## TaNb$_3$As$_2$P$_2$ [Cm, no. 8]
PBE results
heat of formation: -0.84 eV atom⁻¹

## Pd$_2$Co$_3$Si$_{10}$ [R$\bar{3}$m, no. 166]
PBEsol results
heat of formation: -0.46 eV atom⁻¹

## FeRu [P4/nmm, no. 129]
AM05 results
heat of formation: 0.11 eV atom⁻¹

## WMoSe4 [Cc]
rev-vdW-DF2 results
heat of formation: -0.62 eV atom⁻¹

## VNbSe$_4$ [P2$_1$/c, no. 14]
PBEsol results
heat of formation: -0.65 eV atom⁻¹

## ReWS$_4$ [P$\bar{3}$m1, no. 164]
PBE+D3(BJ) results
heat of formation: -0.66 eV atom⁻¹

## 3C-SiC [F$\bar{4}$3m, no. 216]
LDA results
remark: doubtful: it includes the strain energy of another functional's geometry
heat of formation: -0.29 eV atom⁻¹
experiment: formation enthalpy -66.9 kJ/mol (cubic, 298 K)

## GeSe [Ibam]
vdW-DF-cx results
heat of formation: -0.18 eV atom⁻¹
experiment: GeSe (Pnma): formation enthalpy -0.26066 eV/atom (298.15 K)